* wurtzite Al0.67Sc0.33N(0001) capacitor with short-circuited Mo(110) electrodes, 8 cation planes thick, ordered alloy with zigzag chains of the rarer cation, bcc Mo strained to fit the film, abrupt single-domain model, with Ru in place of the metal of the electrode's first plane at its top interface, polarized away from the top interface: TASK on r²SCAN+rVV10 geometries (remark: not checked against measurements; an electrode reconstructed) internal electric field along the film normal (positive along the polarization) -1.6 MV/cm